Computed values

With rev-vdW-DF2, we obtain for an ordered monolayer of the carboxylic acid C5H10O2 (R-COOH → RCOO* + ½ H2, R = butyl) on clean ruthenium (10-10) surface (3.49 × 10¹⁴ molecules/cm², 2 per cell) (remark: this kind of calculation missed its lab check; such tilts were far too large) a tail tilt ⟨θ⟩ from the surface normal of 71.5 deg.
Calculations on an ordered monolayer of the carboxylic acid C13H26O2 (R-COOH → RCOO* + H*, R = dodecyl, H* on a surface anion) on bare MgO(100) (3.25 molecules per nm², 2 per cell) with rev-vdW-DF2 (remark: this kind of calculation missed its lab check; such tilts were far too large) yield a tail tilt ⟨θ⟩ from the surface normal of 55.5 deg.
Calculations on an ordered monolayer of the phosphonic acid C6H2F5O3P (R-PO(OH)2 → RPO3H* + ½ H2, R = pentafluorophenyl) on clean platinum (111) surface (4.28 × 10¹⁴ molecules/cm², 2 per cell) with rev-vdW-DF2 (remark: this kind of calculation missed its lab check; such tilts were far too large) yield a tail tilt ⟨θ⟩ from the surface normal of 17 deg.
Calculations on an ordered monolayer of the thiol C10H5F17S (R-SH → RS* + H*, R = 1H,1H,2H,2H-perfluorodecyl, H* on a surface anion) on alpha-phase Al2O3 with a clean exposed (1-102) plane (3.08 × 10¹⁴ molecules/cm², 3 per cell) with rev-vdW-DF2 (remark: this kind of calculation missed its lab check; such tilts were far too large) yield a tail tilt ⟨θ⟩ from the surface normal of 35.7 deg.
With rev-vdW-DF2, we obtain for an ordered monolayer of the carboxylic acid C13H26O2 (R-COOH → RCOO* + H*, R = dodecyl, H* on a surface anion) on bare hexagonal La2O3(0001) (2.99 × 10¹⁴ molecules/cm², 2 per cell) (remark: this kind of calculation missed its lab check; such tilts were far too large; includes a rearrangement of the surface) a tail tilt ⟨θ⟩ from the surface normal of 59 deg.
Calculations on an ordered monolayer of C6H6O (R-OH → RO* + H*, R = phenyl, H* on a surface anion) on uncoated rutile-phase TiO2(110) (3.49 × 10¹⁴ molecules/cm², 2 per cell) with rev-vdW-DF2 (remark: this kind of calculation missed its lab check; sensitive to the slab's thickness; such tilts were far too large) yield a tail tilt ⟨θ⟩ from the surface normal of 32 deg.
Calculations on an ordered monolayer of the carboxylic acid C7H5F9O2 (R-COOH → RCOO* + H*, R = 1H,1H,2H,2H-perfluorohexyl, H* on a surface anion) on pristine m-HfO2(001) (2.53 × 10¹⁴ molecules/cm², 2 per cell) with rev-vdW-DF2 (remark: this kind of calculation missed its lab check; such tilts were far too large; includes a rearrangement of the surface) yield a tail tilt ⟨θ⟩ from the surface normal of 61 deg.
Calculations on an ordered monolayer of the silanetriol C11H24O3Si (O-H* + R-Si(OH)3 → O-Si(OH)2R* + H2O, R = undec-10-enyl) on β-Si3N4(0001) (6.0 OH/nm², 6.0 NH/nm²) (4 × 10¹⁴ molecules/cm², 2 per cell) with rev-vdW-DF2 (remark: this kind of calculation missed its lab check; such tilts were far too large; the silanes aren't cross-linked) yield a tail tilt ⟨θ⟩ from the surface normal of 22.5 deg.
Calculations on an ordered monolayer of the phosphonic acid C7H9O3P (R-PO(OH)2 → RPO3H* + H*, R = benzyl, H* on a surface anion) on adsorbate-free GaN(10-10) (4.06 × 10¹⁴ molecules/cm², 2 per cell) with rev-vdW-DF2 (remark: this kind of calculation missed its lab check; such tilts were far too large; protons moved, so the layer isn't quite the equation's product) yield a tail tilt ⟨θ⟩ from the surface normal of 35.5 deg.
Calculations on an ordered monolayer of the phosphonic acid C6H6F9O3P (R-PO(OH)2 → RPO3H* + H*, R = 1H,1H,2H,2H-perfluorohexyl, H* on a surface anion) on uncoated rutile-phase SnO2(110) (3.11 × 10¹⁴ molecules/cm², 2 per cell) with rev-vdW-DF2 (remark: this kind of calculation missed its lab check; sensitive to the slab's thickness; such tilts were far too large; a proton has passed between the heads, so the equation gives their average form) yield a tail tilt ⟨θ⟩ from the surface normal of 48.5 deg.
With rev-vdW-DF2, we obtain for an ordered monolayer of the alcohol C8H18O (R-OH → RO* + ½ H2, R = octyl) on bare Al(111) (4.15 molecules per nm², 2 per cell) (remark: this kind of calculation missed its lab check; such tilts were far too large) a tail tilt ⟨θ⟩ from the surface normal of 45 deg.
Calculations on an ordered monolayer of the sulfonic acid C4H10O3S (R-SO3H → RSO3* + H*, R = butyl, H* on a surface anion) on bare tetragonal SrTiO3(001), SrO-ended (4.95 × 10¹⁴ molecules/cm², 3 per cell) with rev-vdW-DF2 (remark: this kind of calculation missed its lab check; such tilts were far too large) yield a tail tilt ⟨θ⟩ from the surface normal of 28 deg.